transition-state theory on rev-vdW-DF2//r2SCAN+rVV10 gives MoCl5 adsorbed on a full inhibitor layer of HCOOH (bound by HCOOH → CHO2* + ½ H2; 5.6 per nm²), less one molecule per cell, on pristine (100) surface of TiN (1.78 nm² cell) (remark: not checked against measurements; with estimated vibrations) an Arrhenius activation energy Ea,des for desorption of the intact molecule, T = 400 °C of 2.01 eV, a decadic logarithm of the molecular desorption rate constant in s⁻¹ at 250 °C of -0.1, a decadic logarithm of the molecular desorption rate constant in s⁻¹ at 400 °C of 4.3 and a decadic logarithm of the molecular desorption rate constant in s⁻¹ at 550 °C of 7.0.

transition-state theory on rev-vdW-DF2//r2SCAN+rVV10 predicts that MoOCl4 adsorbed on amorphous Ta2O5 with 4.7 OH/nm² (1.27 nm² cell) (remark: not checked against measurements; includes a surface proton's move; one patch of a glass that a learned potential made; the slab has a lower form) has an Arrhenius activation energy Ea,des for desorption of the intact molecule, T = 250 °C of 1.34 eV, a decadic logarithm of the molecular desorption rate constant in s⁻¹ at 150 °C of 1.4, a decadic logarithm of the molecular desorption rate constant in s⁻¹ at 250 °C of 4.5, a decadic logarithm of the molecular desorption rate constant in s⁻¹ at 350 °C of 6.6 and a decadic logarithm of the molecular desorption rate constant in s⁻¹ at 450 °C of 8.0.

transition-state theory on r2SCAN+rVV10 gives (cyclopentadienyl)tris(dimethylamido)hafnium adsorbed on a full inhibitor layer of trimethoxy(phenyl)silane (bound by SiPh(OMe)3 → SiC9H13O3* + ½ H2; 1.3 per nm²) on pristine W(110) (1.48 nm² cell) (remark: not checked against measurements; with estimated vibrations) an Arrhenius activation energy Ea,des for desorption of the intact molecule, T = 250 °C of 1.07 eV, a lg(A/s⁻¹) for desorption of the undissociated molecule, T = 250 °C of 19.1, a decadic logarithm of the molecular desorption rate constant in s⁻¹ at 150 °C of 6.4, a decadic logarithm of the molecular desorption rate constant in s⁻¹ at 250 °C of 8.8 and a decadic logarithm of the molecular desorption rate constant in s⁻¹ at 350 °C of 10.5.

transition-state theory on optB88-vdW//r2SCAN+rVV10 predicts that bis(cyclopentadienyl)nickel adsorbed on bare Ru(0001) (1.01 nm² cell) (remark: not checked against measurements; crowded by its periodic images; the adsorbed molecule has a nearly broken bond) has an Arrhenius activation energy Ea,des for desorption of the intact molecule, T = 250 °C of 3.62 eV, a decadic logarithm of the molecular desorption rate constant in s⁻¹ at 150 °C of -24.5, a decadic logarithm of the molecular desorption rate constant in s⁻¹ at 250 °C of -16.2, a decadic logarithm of the molecular desorption rate constant in s⁻¹ at 350 °C of -10.6 and a decadic logarithm of the molecular desorption rate constant in s⁻¹ at 450 °C of -6.6.

transition-state theory on optB88-vdW//r2SCAN+rVV10 predicts that acetone adsorbed on methylated a-SiO2 slab modeling SiOCH, bearing 2.8 Si-CH3 groups and 1.4 OH groups per nm² (1.45 nm² cell) (remark: not checked against measurements; one patch of a glass that a learned potential made; the slab may have a lower form) has an Arrhenius activation energy Ea,des for desorption of the intact molecule, T = 250 °C of 0.87 eV, a decadic logarithm of the molecular desorption rate constant in s⁻¹ at 150 °C of 6.5, a decadic logarithm of the molecular desorption rate constant in s⁻¹ at 250 °C of 8.5, a decadic logarithm of the molecular desorption rate constant in s⁻¹ at 350 °C of 9.8 and a decadic logarithm of the molecular desorption rate constant in s⁻¹ at 450 °C of 10.7.

transition-state theory on optB88-vdW//r2SCAN+rVV10 predicts that tricarbonyl(trimethylenemethane)ruthenium adsorbed on a full inhibitor layer of trichloro(propyl)silane (bound by Si(nPr)Cl3 + H* → SiC3H7Cl2* + HCl; 2.6 per nm²) on amorphous Si3N4 with 4.3 NH2 and 4.3 NH per nm² (1.16 nm² cell) (remark: not checked against measurements; one patch of a glass that a learned potential made; the slab has a lower form; with estimated vibrations) has an Arrhenius activation energy Ea,des for desorption of the intact molecule, T = 250 °C of 0.72 eV, a decadic logarithm of the molecular desorption rate constant in s⁻¹ at 150 °C of 9.0, a decadic logarithm of the molecular desorption rate constant in s⁻¹ at 250 °C of 10.7 and a decadic logarithm of the molecular desorption rate constant in s⁻¹ at 350 °C of 11.8.

transition-state theory on r2SCAN+rVV10 gives pyrrole adsorbed on amorphous HfO2 with 6.7 OH/nm² (1.19 nm² cell) (remark: not checked against measurements; one patch of a glass that a learned potential made) an Arrhenius activation energy Ea,des for desorption of the intact molecule, T = 250 °C of 0.77 eV, a lg(A/s⁻¹) for desorption of the undissociated molecule, T = 250 °C of 16.6, a decadic logarithm of the molecular desorption rate constant in s⁻¹ at 150 °C of 7.4, a decadic logarithm of the molecular desorption rate constant in s⁻¹ at 250 °C of 9.2, a decadic logarithm of the molecular desorption rate constant in s⁻¹ at 350 °C of 10.4 and a decadic logarithm of the molecular desorption rate constant in s⁻¹ at 450 °C of 11.2.

transition-state theory on HSE06-D3(BJ)//r2SCAN+rVV10 gives bis(ethylcyclopentadienyl)ruthenium adsorbed on a full inhibitor layer of butanethiol (bound by BuSH + OH* → C4H9S* + H2O; 2.7 per nm²), less one molecule per cell, on amorphous TiO2 with 4.1 OH/nm² (1.46 nm² cell) (remark: not checked against measurements; one patch of a glass that a learned potential made; with estimated vibrations) an Arrhenius activation energy Ea,des for desorption of the intact molecule, T = 250 °C of 0.83 eV, a decadic logarithm of the molecular desorption rate constant in s⁻¹ at 150 °C of 8.3, a decadic logarithm of the molecular desorption rate constant in s⁻¹ at 250 °C of 10.2 and a decadic logarithm of the molecular desorption rate constant in s⁻¹ at 350 °C of 11.5.

transition-state theory on optB88-vdW//r2SCAN+rVV10 predicts that bis(diethylamino)silane adsorbed on a full inhibitor layer of aniline (bound by aniline → C6H6N* + ½ H2; 2.6 per nm²), less one molecule per cell, on bare Mo(110) (1.54 nm² cell) (remark: not checked against measurements; with estimated vibrations) has an Arrhenius activation energy Ea,des for desorption of the intact molecule, T = 250 °C of 2.65 eV, a decadic logarithm of the molecular desorption rate constant in s⁻¹ at 150 °C of -11.4, a decadic logarithm of the molecular desorption rate constant in s⁻¹ at 250 °C of -5.3 and a decadic logarithm of the molecular desorption rate constant in s⁻¹ at 350 °C of -1.2.

transition-state theory on optB88-vdW//r2SCAN+rVV10 gives H2O adsorbed on a full inhibitor layer of aniline (bound by aniline + OH* → C6H6N* + H2O; 3.6 per nm²) on OH-covered wurtzite CoO(0001) (5.7 bridging OH/nm²) as a model for the native oxide on Co (1.40 nm² cell) (remark: r2SCAN+rVV10 missed its lab check on layers' densities and losses; includes a rearrangement of the surface; this method nearly closes the oxide's gap) an Arrhenius activation energy Ea,des for desorption of the intact molecule, T = 250 °C of 0.72 eV, a decadic logarithm of the molecular desorption rate constant in s⁻¹ at 150 °C of 8.4, a decadic logarithm of the molecular desorption rate constant in s⁻¹ at 250 °C of 10.1, a decadic logarithm of the molecular desorption rate constant in s⁻¹ at 350 °C of 11.2 and a decadic logarithm of the molecular desorption rate constant in s⁻¹ at 450 °C of 12.0.

transition-state theory on optB88-vdW//r2SCAN+rVV10 predicts that tetrakis(dimethylamido)hafnium adsorbed on a full inhibitor layer of CF3COOH (bound by CF3COOH → C2O2F3* + ½ H2; 6.1 per nm²), less one molecule per cell, on pristine Cu(111) (1.48 nm² cell) (remark: not checked against measurements; with estimated vibrations) has an Arrhenius activation energy Ea,des for desorption of the intact molecule, T = 250 °C of 1.26 eV, a decadic logarithm of the molecular desorption rate constant in s⁻¹ at 150 °C of 7.3, a decadic logarithm of the molecular desorption rate constant in s⁻¹ at 250 °C of 10.2 and a decadic logarithm of the molecular desorption rate constant in s⁻¹ at 350 °C of 12.1.

transition-state theory on HSE06-D3(BJ)//r2SCAN+rVV10 gives tetrakis(dimethylamido)hafnium adsorbed on a full inhibitor layer of ethanol (bound by EtOH + OH* → C2H5O* + H2O; 5.4 per nm²) on amorphous Al2O3 with 7.2 OH/nm² (1.11 nm² cell) (remark: not checked against measurements; one patch of a glass that a learned potential made; the slab has a lower form; with estimated vibrations) an Arrhenius activation energy Ea,des for desorption of the intact molecule, T = 250 °C of 0.69 eV, a decadic logarithm of the molecular desorption rate constant in s⁻¹ at 150 °C of 10.9 and a decadic logarithm of the molecular desorption rate constant in s⁻¹ at 250 °C of 12.5.

transition-state theory on optB88-vdW//r2SCAN+rVV10 gives tricarbonyl(trimethylenemethane)ruthenium adsorbed on a full inhibitor layer of trimethoxy(propyl)silane (bound by Si(nPr)(OMe)3 + H* → SiC5H13O2* + CH4O; 2.3 per nm²), less one molecule per cell, on hydroxylated m-ZrO2(-111) surface (4.5 bridging OH/nm²) (1.33 nm² cell) (remark: not checked against measurements; with estimated vibrations) an Arrhenius activation energy Ea,des for desorption of the intact molecule, T = 250 °C of 1.19 eV, a decadic logarithm of the molecular desorption rate constant in s⁻¹ at 150 °C of 2.7, a decadic logarithm of the molecular desorption rate constant in s⁻¹ at 250 °C of 5.4 and a decadic logarithm of the molecular desorption rate constant in s⁻¹ at 350 °C of 7.2.

transition-state theory on optB88-vdW//r2SCAN+rVV10 predicts that MoCl5 adsorbed on a full inhibitor layer of ethanol (bound by EtOH → C2H5O* + ½ H2; 4.2 per nm²) on pristine Pt(111) (1.67 nm² cell) (remark: not checked against measurements; the reference layer relaxed to a lower form; with estimated vibrations) has an Arrhenius activation energy Ea,des for desorption of the intact molecule, T = 400 °C of 0.84 eV, a decadic logarithm of the molecular desorption rate constant in s⁻¹ at 250 °C of 10.1, a decadic logarithm of the molecular desorption rate constant in s⁻¹ at 400 °C of 11.9 and a decadic logarithm of the molecular desorption rate constant in s⁻¹ at 550 °C of 13.0.

transition-state theory on HSE06-D3(BJ)//r2SCAN+rVV10 predicts that dicarbonyl(cyclopentadienyl)(ethyl)ruthenium adsorbed on model native oxide of Cu: Cu2O(100), bridging OH coverage 5.6 per nm² (1.43 nm² cell) (remark: not checked against measurements) has an Arrhenius activation energy Ea,des for desorption of the intact molecule, T = 250 °C of 0.81 eV, a decadic logarithm of the molecular desorption rate constant in s⁻¹ at 150 °C of 8.0, a decadic logarithm of the molecular desorption rate constant in s⁻¹ at 250 °C of 9.9, a decadic logarithm of the molecular desorption rate constant in s⁻¹ at 350 °C of 11.1 and a decadic logarithm of the molecular desorption rate constant in s⁻¹ at 450 °C of 12.0.

transition-state theory on optB88-vdW//r2SCAN+rVV10 predicts that tetrakis(dimethylamido)hafnium adsorbed on a full inhibitor layer of acetic acid (bound by AcOH + OH* → C2H3O2* + H2O; 4.1 per nm²) on native oxide of molybdenum, modeled as amorphous MoO3 with 4.1 OH per nm² (1.46 nm² cell) (remark: not checked against measurements; a structure isn't fully relaxed; includes a rearrangement of the surface; one patch of a glass that a learned potential made; the reference layer relaxed to a lower form; with estimated vibrations) has an Arrhenius activation energy Ea,des for desorption of the intact molecule, T = 250 °C of 1.38 eV, a decadic logarithm of the molecular desorption rate constant in s⁻¹ at 150 °C of 3.5, a decadic logarithm of the molecular desorption rate constant in s⁻¹ at 250 °C of 6.7 and a decadic logarithm of the molecular desorption rate constant in s⁻¹ at 350 °C of 8.8.

transition-state theory on optB88-vdW//r2SCAN+rVV10 gives tricarbonyl(trimethylenemethane)ruthenium adsorbed on a full inhibitor layer of (dimethylamino)trimethylsilane (bound by SiMe3(NMe2) + H* → SiC3H9* + C2H7N; 2.5 per nm²), less one molecule per cell, on native-oxide model for ruthenium consisting of a disordered RuO2 layer on Ru(0001) with 3.8 OH per square nanometre (1.57 nm² cell) (remark: not checked against measurements; its electronic state is in doubt; one patch of a glass that a learned potential made; with estimated vibrations) an Arrhenius activation energy Ea,des for desorption of the intact molecule, T = 250 °C of 0.63 eV, a decadic logarithm of the molecular desorption rate constant in s⁻¹ at 150 °C of 10.7, a decadic logarithm of the molecular desorption rate constant in s⁻¹ at 250 °C of 12.1 and a decadic logarithm of the molecular desorption rate constant in s⁻¹ at 350 °C of 13.1.